DFT results

compound	space group	method	computed band gap [eV]	measured
MgSe	P42/mnm	HSE	3.60	MgSe (zinc blende, F-43m): band gap = 4.05 eV (300 K)
CdZn$_{2}$SSe$_{2}$	I$\bar{4}$m2	DD-r2SCANH	2.37	-